## a-SiO2 slab with 4.1 surface OH per nm², HfCl4 adsorbed on a full inhibitor layer of bis(dimethylamino)dimethylsilane (bound by SiMe2(NMe2)2 + H* → SiC4H12N* + C2H7N; 2.1 per nm²), less one molecule per cell,, in-plane cell area 1.45 nm²
transition-state theory on HSE06-D3(BJ)//r²SCAN+rVV10 results
remark: not checked against measurements; one patch of a glass that a learned potential made; the reference layer relaxed to a lower form; the slab has a lower form; with estimated vibrations
Arrhenius activation energy of molecular desorption (250 °C): 1.20 eV
log10 of the rate constant of molecular desorption in s⁻¹ (150 °C): 3.6
log10 of the rate constant of molecular desorption in s⁻¹ (250 °C): 6.4
log10 of the rate constant of molecular desorption in s⁻¹ (350 °C): 8.2

## fcc-Ir(111)/bcc-Ta(110) (7 ML)/fcc-Ir(111) junction, bottom-to-top order, 6:5:6 commensurate interface supercell (surface cells per layer), max. strain 0.9%, layer-to-layer twist of close-packed rows 19°, then 19°, top electrode twinned with respect to the bottom one
r²SCAN results
remark: an idealized interface
net Bader charge per area of the lower Ir: -6.7 e/nm²
net Bader charge per area of the Ta: 13.4 e/nm²
net Bader charge per area of the upper Ir: -6.7 e/nm²

## isolated system of one neutral palladium atom and one neutral cadmium atom, CM-frame energies, classical scattering off the repulsive wall of the lowest electronic state found
scalar-relativistic LDA results
remark: not checked against measurements
momentum-transfer cross section (at 100 eV): 5.20 Å²
momentum-transfer cross section (at 300 eV): 3.35 Å²
momentum-transfer cross section (at 1000 eV): 1.88 Å²
momentum-transfer cross section (at 3000 eV): 1.04 Å²

## gaseous GeH(GeH3), name: (germyl)hydridogermanium
ωB97M-V without VV10//ωB97X-D3(BJ) results
dipole moment: 0.77 D

## zinc-blende AlP (F-43m), As_Al, in the q = +2 charge state
HSE results
distance from As to P (the 4 nearest P): 2.35 Å
stretching force constant between As and P (the 4 nearest P): 6.6 eV/Å²

## one added water molecule (whole or as two hydroxyls) in amorphous In-Ga oxide (In:Ga = 1:1), at a site beside a void where it rests at charge 0 as two hydroxyls, with O bonded to Ga at 1.86 Å, In at 2.05 Å, and O bonded to In at 2.12 Å, In at 2.17 Å
DD-PBE0 results
remark: a learned potential made the glass; not checked against measurements, and a related check on crystals missed; one site in one model; includes a lasting rearrangement of the glass
energy as two hydroxyls less that as the whole molecule: -0.55 eV

## GaInO4Zn (R3m), B_In, using elemental reference phases for the atomic chemical potentials
r²SCAN with HSE06 band edges results
remark: not checked against measurements
formation energy with Fermi level in mid gap: 0.80 eV
most stable charge with Fermi level in mid gap: 0.00 e

## adsorbate-free Si(100) with buckled Si-Si dimers in a p(2×2) arrangement, Si atom (bonded to O and 3 C) of intact adsorbed SiMe3(OH), at a coverage of 0.85/nm²
r²SCAN+rVV10 results
remark: at best metastable, as a reacted form is lower
bond length Si-O: 1.75 Å
shortest bond length Si-C: 1.84 Å
longest bond length Si-C: 1.85 Å
height above the adsorbate-free surface's top heavy atom: 2.7 Å

## (Ca, Hf)-codoped w-Al0.75Sc0.25N with Ca on 2.08% and Hf on 2.08% of cation sites, zero stress, single Al34Sc12HfCaN48 SQS, homogeneous polarization switching via the nonpolar h-BN-like phase
GGA-PBEsol results
remark: not checked against measurements
switching barrier: 82.7 meV per formula unit
energy of the reversed state relative to the start, with the dopants left in place: 8.9 meV per formula unit
spontaneous polarization (half the charge switched along c): 113.0 μC/cm²

## wurtzite AlN with Li replacing Al at the 180° domain wall on (10-10), inversion boundary IDB* with zigzag structure, defect with q = -2, periodic wall area 93 Å² per defect, wall moved without bending
HSE06 on r²SCAN+rVV10 geometries results
remark: not checked against measurements; the path didn't fully converge; uncorrected for its images' field, which can attract the wall
barrier for the wall to step through the defect (easier direction): 2.322 eV
barrier for the wall to step through the defect (harder direction): 2.779 eV
highest overall climb for the wall to pass the defect (easier direction): 3.353 eV
highest overall climb for the wall to pass the defect (harder direction): 3.416 eV

## thermal ALD of Rh on Rh(111) using CpRh(COD) and H2O, doses: 10 Pa for 2 s then 100 Pa for 10 s, with 5 s purges, cod: 1,5-cyclooctadiene
a mean-field microkinetic model on r²SCAN+rVV10//rev-vdW-DF2 (worse than guessing on published processes) results
remark: this model missed its lab check; the model has no sink for the precursor's carbon, so any that stays limits growth; no sign that the precursor is stable; the slab's lower magnetic state isn't used
highest temperature of the ALD window (scanned from 50 to 400 °C): 400 °C

## m-HfO2, Mo_i
HSE results
remark: a lower state may be missing; a further charge may be stable; a charge may not be stable; the carriers may be the host's own; this method missed its lab check
highest stable charge: 6 e

## the gas-phase reaction SbH2(vinyl) → SbH2 + vinyl
a collision-limit estimate on PBE0-D3(BJ) results
remark: not checked against measurements
log10 of an upper bound on the high-pressure rate constant in s⁻¹ (200 °C): -10.7
log10 of an upper bound on the high-pressure rate constant in s⁻¹ (300 °C): -5.7
log10 of an upper bound on the high-pressure rate constant in s⁻¹ (400 °C): -2.1

## gas-phase dissociative electron attachment e⁻ + PhSH → C6H5S⁻ (SMILES [S]c1ccccc1) + H, parent molecule: benzenethiol
CCSD(T)//ωB97X-D3(BJ) results
remark: not checked against measurements
thermochemical threshold energy at 0 K: 1.06 eV

## one Pd atom on free-standing monolayer h-BN with a single B vacancy, at 6% biaxial tension
HSE06+rVV10 on r²SCAN+rVV10 geometries results
remark: not checked against measurements; leaving the opening costs more
barrier to pass through the sheet from where it lands: 0.56 eV

## 4H-CSi, Pd_Si, lattice site of multiplicity 2 and Wyckoff letter b, bonded to 4 C, bond lengths averaging 1.89 Å
r²SCAN results
distance from the Pd atom to its nearest neighbour, C (charge +2): 2.01 Å
displacement of the Pd atom from the lattice site (charge +2): 0.03 Å
distance from the Pd atom to its nearest neighbour, C (charge +1): 2.03 Å
displacement of the Pd atom from the lattice site (charge +1): 0.03 Å
distance from the Pd atom to its nearest neighbour, C (charge 0): 2.05 Å
displacement of the Pd atom from the lattice site (charge 0): 0.01 Å